First-principles data

HSE12s predicts that the (110) surface plane of cubic MgAg2Cu intermetallic (space group Fm-3m, No. 225) (6.7 Å thin film) (remark: doubtful) has an average DOS within approximately ±0.2 eV of the Fermi level of 0.342 states/eV per atom.
r2SCAN+SOC gives the (001) surface plane of orthorhombic SrMg2Rh intermetallic (space group Cmcm, No. 63) (16.0 Å thin film) an average DOS within approximately ±0.2 eV of the Fermi level of 0.464 states/eV per atom.
r2SCAN+SOC predicts that tetragonal cerium ruthenium silicide CeRuSi3 (space group I4mm, No. 107) has an average DOS within approximately ±0.2 eV of the Fermi level of 0.813 states/eV per atom.
r2SCAN+SOC predicts that tetragonal ZrTa2Al4 intermetallic (space group I4/mmm, No. 139) has an average DOS within approximately ±0.2 eV of the Fermi level of 0.269 states/eV per atom.
r2SCAN predicts that a (110) surface slab of cesium thallium manganese chloride Cs2TlMnCl6 (thickness t ≈ 8 Å (ordered-cell indices), I substitution at the outermost Cl sites) has an average DOS within approximately ±0.2 eV of the Fermi level of 0.219 states/eV per atom, a spin polarisation of the electronic states near the Fermi level of 27.61 % and a largest atomic spin magnetic moment of 4.272 μ_B.
HSE06 predicts that the (10-10) surface plane of rhombohedral hafnium telluride Hf2Te3 (space group R-3, No. 148) (7.9 Å thin film) has an average DOS within approximately ±0.2 eV of the Fermi level of 0.276 states/eV per atom.
r2SCAN gives the (101) surface plane of tetragonal La5Ag4Cu intermetallic (space group P4/mmm, No. 123) (14.5 Å thin film) an average DOS within approximately ±0.2 eV of the Fermi level of 0.893 states/eV per atom.
r2SCAN gives the (101) surface plane of rutile VO2 (4.8 Å thin film) an average DOS within approximately ±0.2 eV of the Fermi level of 0.221 states/eV per atom, a spin polarisation of the electronic states near the Fermi level of 100 % and a largest atomic spin magnetic moment of 0.898 μ_B.
PBEsol gives the (100) surface plane of tetragonal YRhPO (space group P4/nmm, No. 129) (3.9 Å thin film) (remark: doubtful) an average DOS within approximately ±0.2 eV of the Fermi level of 0.868 states/eV per atom.
PBEsol gives the (10-10) surface plane of hexagonal LaRuIn intermetallic (space group P-62m, No. 189) (12.9 Å thin film) an average DOS within approximately ±0.2 eV of the Fermi level of 0.639 states/eV per atom.
r2SCAN predicts that the (10-10) surface plane of rhombohedral Co3Zn intermetallic (space group R-3m, No. 166) (6.5 Å thin film) has an average DOS within approximately ±0.2 eV of the Fermi level of 0.639 states/eV per atom, a spin polarisation of the electronic states near the Fermi level of -55.80 % and a largest atomic spin magnetic moment of 2.090 μ_B.
r2SCAN predicts that the (100) surface plane of monoclinic Nb4Pt intermetallic (space group C2/m, No. 12) (13.2 Å thin film) has an average DOS within approximately ±0.2 eV of the Fermi level of 1.016 states/eV per atom.
HSE06 gives the (001) surface of TaW5Mo6 (space group Immm) (6.7 Å film) an average DOS within approximately ±0.2 eV of the Fermi level of 0.644 states/eV per atom.
HSE06 gives a (001) surface slab of SrNi2In2 intermetallic (thickness t ≈ 10 Å (ordered-cell indices), Tl substitution at the outermost In sites) (remark: doubtful) an average DOS within approximately ±0.2 eV of the Fermi level of 0.494 states/eV per atom.
r2SCAN predicts that a (100) surface slab of La3GeN (≈10-Å-thick layer, indices in the ordered crystal's lattice basis) has an average DOS within approximately ±0.2 eV of the Fermi level of 0.779 states/eV per atom.
LDA gives the (101) surface of La4YGa5 (space group P4/mmm) (14.4 Å film) an average DOS within approximately ±0.2 eV of the Fermi level of 0.754 states/eV per atom.
PBEsol predicts that monoclinic Ga3Al2N2Sb3 (space group Cm, No. 8) has an average DOS within approximately ±0.2 eV of the Fermi level of 0.148 states/eV per atom, a G_VRH of 24.65 GPa, a VRH Young's modulus of 66.17 GPa, a Poisson's ratio (Voigt–Reuss–Hill average) of 0.342, a longitudinal wave velocity of the polycrystalline aggregate of 4.350 km/s and a transverse wave speed c_T in a polycrystalline solid of 2.132 km/s.
PBEsol gives the (001) surface plane of orthorhombic PtPd2Cu intermetallic (space group Cmcm, No. 63) (7.6 Å thin film) (remark: doubtful) an average DOS within approximately ±0.2 eV of the Fermi level of 1.461 states/eV per atom.
r2SCAN+rVV10 predicts that the (100) surface plane of monoclinic TaNi5 intermetallic (space group C2/m, No. 12) (15.2 Å thin film) has an average DOS within approximately ±0.2 eV of the Fermi level of 0.869 states/eV per atom.
HSE06 predicts that the (001) surface plane of monoclinic scandium nickel phosphide ScNi8P2 (space group C2/m, No. 12) (6.7 Å thin film) has an average DOS within approximately ±0.2 eV of the Fermi level of 0.364 states/eV per atom.
PBEsol predicts that a (001) surface slab of Au3Ga2Al intermetallic (~10 Å slab cut parallel to {001} of the tetragonal parent structure, with Cu occupying the outermost Au sites) has an average DOS within approximately ±0.2 eV of the Fermi level of 0.235 states/eV per atom.
HSE12 predicts that hexagonal PtPd intermetallic (space group P-6m2, No. 187) has an average DOS within approximately ±0.2 eV of the Fermi level of 1.145 states/eV per atom and a mean magnitude of the group velocity on the Fermi surface of 4.356 10⁵ m/s.
PBEsol gives the (101) surface plane of tetragonal titanium molybdenum nitride Ti4MoN4 (space group I4/m, No. 87) (10.7 Å thin film) an average DOS within approximately ±0.2 eV of the Fermi level of 0.571 states/eV per atom.
HSE06 predicts that the (11-20) surface of Ni6In2SnSb (space group P-6m2) (4.1 Å film) has an average DOS within approximately ±0.2 eV of the Fermi level of 0.459 states/eV per atom.